| Crystal | Case | Functional | Remark | Result |
|---|---|---|---|---|
| reaction Ru(dmbd)(CO)2* → Ru(CO)2* + dmbd* on Ru/Si-terminated CsCl-type RuSi(110) | dmbd: 2,3-dimethylbutadiene | r2SCAN+rVV10//rev-vdW-DF2 | this method puts whole depositions too far uphill | ΔE_rxn (species adsorbed separately) 0.04 eV |
| Cl on O's site in amorphous InGaZnO4 of low density (4.75 g/cm³) | Fermi level at the conduction band minimum, against ½Cl2 and ½O2 | DFT-r2SCAN | a learned potential made the glass; not checked against measurements | site-to-site standard deviation of the formation energy in charge state +1 0.44 eV |
| amorphous In-Ga-Zn oxide (In:Ga:Zn = 3:1:2) | In atom (neighbours O at 2.05, 2.08, 2.08, 2.25 and 2.41 Å; nearest metal Zn at 2.85 Å; 5.02 Å from the defect) at an O vacancy holding one H (charge 0; as H on metal; the missing O was bonded to 2 In, 1 Ga and 1 Zn; nearest metals Zn at 1.9 Å, Ga at 2.0 Å, In at 2.1 Å, In at 2.2 Å and Ga at 3.7 Å) | LAK on r2SCAN geometries | not checked against measurements; a learned potential made the glass; it may ionize in a larger cell; the isotropic part lacks core polarization; this form is never the stable one in HSE06 | isotropic part of the ¹¹⁵In hyperfine tensor 92.0 MHz; weakest principal hyperfine coupling to the indium-115 nucleus 91.0 MHz; ¹¹⁵In hyperfine interaction along the principal axis of second-strongest coupling 91.0 MHz; largest-magnitude principal value of the ¹¹⁵In hyperfine tensor 93.0 MHz |
| bare TiN(100) | reaction [C6H6N]* + WCl5 → Cl* + [C6H6N]WCl4 at a full inhibitor layer of aniline (bound by aniline → C6H6N* + ½ H2; 4.5 per nm²), 1.78 nm² cell, gas at 10 Pa | transition-state theory on r2SCAN+rVV10 | not checked against measurements; an inhibitor lifts off the surface, over an unknown barrier; from a constrained structure, not a true saddle; with estimated vibrations | log10 of the reaction probability at 400 °C 0.0 |